Simulation summary

crystal, case, theory, Cl-Zn separation at the saddle point (bond formed in the reaction) [Å], Si-F separation at the saddle point (bond formed in the reaction) [Å], Si-Cl separation at the saddle point (bond broken in the reaction) [Å], "lower bound on ν‡, the imaginary frequency at the saddle point [cm-1]"
(110) surface of ZnF2, "ligand transfer F* + SiCl2(CH3)2 → Cl* + SiFCl(CH3)2, which hands Cl to a top Zn atom (originally bonded to 5 F), 1.65 nm² surface cell", r²SCAN+rVV10, 2.32, 1.98, 2.36, 77